DFT results

r2SCAN run on MgScY2O [P4/mmm] finished: avg. Bader vol. (Y) = 21.8 Å³, avg. Bader vol. (Sc) = 26.6 Å³, avg. Bader vol. (Mg) = 21.9 Å³, avg. Bader vol. (O) = 13.4 Å³
r2SCAN+rVV10 run on GdTe3 [Cmcm] finished: avg. Bader vol. (Gd) = 18.3 Å³, avg. Bader vol. (Te) = 34.3 Å³
r2SCAN+rVV10 run on CdNaCl3 [R-3] finished: avg. Bader vol. (Na) = 9.2 Å³, avg. Bader vol. (Cd) = 15.9 Å³, avg. Bader vol. (Cl) = 31.7 Å³
r2SCAN run on MnFe2Ge2 [Pmma] finished: avg. Bader vol. (Mn) = 12.0 Å³, avg. Bader vol. (Fe) = 11.6 Å³, avg. Bader vol. (Ge) = 17.6 Å³
r2SCAN run on CaAg3Al2 [P6/mmm] finished: avg. Bader vol. (Ca) = 15.1 Å³, avg. Bader vol. (Ag) = 25.3 Å³, avg. Bader vol. (Al) = 13.5 Å³
r2SCAN run on AlCaB14 [Imma] finished: avg. Bader vol. (Ca) = 11.4 Å³, avg. Bader vol. (Al) = 3.8 Å³, avg. Bader vol. (B) = 8.0 Å³
r2SCAN run on ZnSc2 [Pnma] finished: avg. Bader vol. (Sc) = 14.0 Å³, avg. Bader vol. (Zn) = 33.3 Å³
r2SCAN run on RhLa2CaO6 [P21/c] finished: avg. Bader vol. (Ca) = 10.7 Å³, avg. Bader vol. (La) = 18.3 Å³, avg. Bader vol. (Rh) = 10.8 Å³, avg. Bader vol. (O) = 13.1 Å³
r2SCAN+rVV10 run on La6Bi2AsSe3 [C2/m] finished: avg. Bader vol. (La) = 24.1 Å³, avg. Bader vol. (Bi) = 43.6 Å³, avg. Bader vol. (As) = 36.5 Å³, avg. Bader vol. (Se) = 34.7 Å³
r2SCAN run on Cu2Pd2Zr2HfAs4 [Pm] finished: avg. Bader vol. (Hf) = 14.1 Å³, avg. Bader vol. (Zr) = 14.3 Å³, avg. Bader vol. (Pd) = 18.6 Å³, avg. Bader vol. (Cu) = 13.3 Å³, avg. Bader vol. (As) = 21.9 Å³
r2SCAN+rVV10 run on C4H6N6O [Cc] finished: avg. Bader vol. (C) = 7.6 Å³, avg. Bader vol. (H) = 3.6 Å³, avg. Bader vol. (O) = 19.0 Å³, avg. Bader vol. (N) = 13.8 Å³
r2SCAN+rVV10 run on α-S [Fddd] finished: avg. Bader vol. (S) = 25.1 Å³